Within r2SCAN+rVV10, a manganese atom occupying a silicon lattice site (next to 3 Ge and 1 Sn) in Sn₅Ge₄Si₃ (P3m1, No. 156) (site fraction 1/9) (remark: doubtful) is found to have a substitution energy of 0.61 eV. Within LDA, Pd substituting for Mn in MnAl6 (Cmcm) (1 in 6) (remark: doubtful: it includes the strain energy of another functional's geometry) is found to have a substitution energy of -0.45 eV. Sn substituting for As (site 1 of 5) in Ga3Al4P2As5 (R3m) (1 in 15) was studied in r2SCAN, where its substitution energy equals 1.96 eV. Within PBEsol, a tin atom occupying a titanium lattice site in Ba₃ScTi₂O₉ (P-3m1, No. 164) (site fraction 1/4) (remark: doubtful) is found to have a substitution energy of 4.59 eV. A cadmium atom occupying an aluminum lattice site (10-fold site) in LaAl (Cmcm, No. 63) (site fraction 1/16) was studied in r2SCAN (remark: doubtful), where its substitution energy equals 0.36 eV. Within PBEsol, a ruthenium atom occupying a rhodium lattice site in MnRhP (P31m, No. 157) (site fraction 1/9) is found to have a substitution energy of 0.45 eV. A niobium atom occupying a copper lattice site in L12 PdCu₃ (Pm-3m, No. 221) (site fraction 1/24) was studied in r2SCAN, where its substitution energy equals -0.04 eV. Within HSE06, an indium atom occupying a gallium lattice site (12-fold site) in LaRhGa₅ (P4/mmm, No. 123) (site fraction 1/20) is found to have a substitution energy of 0.09 eV. Within mBEEF, a strontium atom occupying a lanthanum lattice site in LaZnAl₂Si (I4mm, No. 107) (site fraction 1/9) (remark: doubtful: it includes the strain energy of another functional's geometry) is found to have a substitution energy of 0.80 eV. A fluorine atom occupying an oxygen lattice site in La₅Si₃O (P6₃/mcm, No. 193) (site fraction 1/4) was studied in PBEsol, where its substitution energy equals 0.30 eV. An aluminum atom occupying a gallium lattice site (site 3 of 4) in ordered In₀.₂Ga₀.₈N (Cm, No. 8) (site fraction 1/12) was studied in LDA (remark: doubtful: it includes the strain energy of another functional's geometry), where its substitution energy equals -1.91 eV. Within HSE06, a germanium atom occupying a copper lattice site in Cu₂Al₃ (P-3m1, No. 164) (site fraction 1/12) (remark: doubtful) is found to have a substitution energy of 1.78 eV. A lead atom occupying a tin lattice site in Ta₃Sn (P4/mmm, No. 123) (site fraction 1/8) was studied in r2SCAN+rVV10, where its substitution energy equals 1.15 eV. Within HSE06, a silicon atom occupying a gallium lattice site (site 1 of 2) in Ga₂AlN₃ (P31m, No. 157) (site fraction 1/12) (remark: doubtful: it includes the strain energy of another functional's geometry) is found to have a substitution energy of 0.99 eV. Within BEEF-vdW, a selenium atom occupying a tellurium lattice site (next to 1 Be) in BeCd₄Te₅ (Cm, No. 8) (site fraction 1/15) (remark: doubtful: it includes the strain energy of another functional's geometry) is found to have a substitution energy of -0.40 eV. Within PBEsol, an oxygen atom occupying a chlorine lattice site in a sheet of TeAsCl (site fraction 1/12) is found to have a substitution energy of 0.59 eV. Within PBEsol, B substituting for Te (site 2 of 2) in ScTe (P63/mmc) (1 in 16) (remark: doubtful) is found to have a substitution energy of 2.34 eV. Within HSE06, an aluminum atom occupying an indium lattice site in La₃RhIn₃Si₂ (P31m, No. 157) (site fraction 1/9) (remark: doubtful: it includes the strain energy of another functional's geometry) is found to have a substitution energy of -0.06 eV. Within MS2, a germanium atom occupying a titanium lattice site (site 2 of 2) in D024 TiPt₃ (site fraction 1/12) (remark: doubtful: it includes the strain energy of another functional's geometry) is found to have a substitution energy of 2.48 eV. Within PET-OMat-S (machine-learned potential), a nickel atom occupying an iridium lattice site (4-fold site) in BaIr₂Sn₂ (Cmme, No. 67) (site fraction 1/12) is found to have a substitution energy of 0.24 eV. A tellurium atom occupying a sulfur lattice site in BeZnS₂ (P-4m2, No. 115) (site fraction 1/16) was studied in r2SCAN, where its substitution energy equals 1.78 eV. Within r2SCAN, zinc at a substitutional site in α-germanium (site fraction 1/54) (remark: doubtful) is found to have a substitution energy of 0.85 eV. Within PBEsol, a chlorine atom occupying an oxygen lattice site in pyrite-type lead(IV) oxide (Pa-3, No. 205) (site fraction 1/16) is found to have a substitution energy of 0.79 eV. Within PBEsol, Zr substituting for V in CsVN2 (Fd-3m) (1 in 8) is found to have a substitution energy of 0.66 eV.